First-principles data

r2SCAN meta-GGA run on amorphous oxide with a metal composition of In:Ga:Zn = 4:2:3, In atom (neighbours O at 2.07, 2.08, 2.08, 2.23 and 2.38 Å; nearest metal In at 2.97 Å; 6.09 Å from the defect) at an O vacancy holding one H (charge 0; as H on metal; the missing O was bonded to 2 In and 1 Zn; nearest metals Zn at 1.8 Å, In at 1.8 Å, In at 3.3 Å, Ga at 3.5 Å and In at 3.5 Å) (remark: a learned potential made the glass; it may ionize in a larger cell; this form is never the stable one in HSE06) finished: Ns↑ − Ns↓ in the atom's PAW sphere = 0.003 electrons, spin-up minus spin-down p occupancy of the atom's PAW sphere = -0.001 electrons, on-site d spin population (PAW sphere) = 0.001 electrons
HSE06 on r²SCAN geometries run on Ga2O3 in the amorphous state, Ga atom (neighbours O at 1.83, 1.85, 1.85 and 1.88 Å; nearest metal Ga at 2.82 Å; 5.21 Å from the defect) at an O vacancy holding one H (charge 0; as H on metal; the missing O was bonded to 3 Ga; nearest metals Ga at 1.8 Å, Ga at 2.3 Å, Ga at 2.8 Å, Ga at 3.1 Å and Ga at 3.6 Å) (remark: a learned potential made the glass; this form is never the stable one in HSE06) finished: Ns↑ − Ns↓ in the atom's PAW sphere = 0.002 electrons, spin-up minus spin-down p occupancy of the atom's PAW sphere = 0.001 electrons, on-site d spin population (PAW sphere) = 0.003 electrons